Calculated properties

| formula | symmetry | system | method | IP [eV] |
|---|---|---|---|---|
| monoclinic dipotassium hexafluorozirconate(010) surface | C2/c | thickness t = 11.4 Å | r²SCAN | 7.55 |